Simulation summary

r²SCAN predicts that Ca2LaRuO6 (R-3) has a max. atomic spin moment m_s of 2.110 Bohr magnetons and a median photon energy hν for optical transitions of 6.261 eV. PBEsol predicts that NaSrVF6 (P312) has a max. atomic spin moment m_s of 1.609 Bohr magnetons. PBEsol gives the (11-20) facet of RbCoBiCl6 (P312) (d_slab = 13.4 Å) (remark: doubtful: the cell isn't fully relaxed) a max. atomic spin moment m_s of 2.471 Bohr magnetons. M05-2X predicts that Re_In in InN (substitution level 1/24) has a max. atomic spin moment m_s of 1.987 Bohr magnetons.